Calculated properties

| crystal | space group | method | result |
|---|---|---|---|
| Ca8PdAu2 | C2/m, #12 | DFT-r2SCAN | unscreened plasma frequency 2.40 eV; RMS Fermi velocity 3.49 ×10⁵ m/s; λ × ρ0 31.8 ×10⁻¹⁶ Ω m²; plasma frequency along the direction where it is lowest 2.15 eV; largest intraband plasma frequency 2.56 eV; resistivity–mean free path product along the best axis 29.2 ×10⁻¹⁶ Ω m² |
| TiNb2Pd8 | C2/m, #12 | DFT-r2SCAN | unscreened plasma frequency 2.73 eV; RMS Fermi velocity 2.78 ×10⁵ m/s; λ × ρ0 20.7 ×10⁻¹⁶ Ω m²; plasma frequency along the direction where it is lowest 2.31 eV; largest intraband plasma frequency 3.04 eV; resistivity–mean free path product along the best axis 18.0 ×10⁻¹⁶ Ω m² |
| Ag4In3Sn2 | C2/m | DFT-r2SCAN | unscreened plasma frequency 6.25 eV; RMS Fermi velocity 9.96 ×10⁵ m/s; λ × ρ0 13.2 ×10⁻¹⁶ Ω m²; plasma frequency along the direction where it is lowest 5.53 eV; largest intraband plasma frequency 6.70 eV; resistivity–mean free path product along the best axis 11.4 ×10⁻¹⁶ Ω m² |
| La3Pd3Te4 | I-43d, #220 | r2SCAN+rVV10 | unscreened plasma frequency 1.67 eV; RMS Fermi velocity 1.83 ×10⁵ m/s; λ × ρ0 34.4 ×10⁻¹⁶ Ω m² |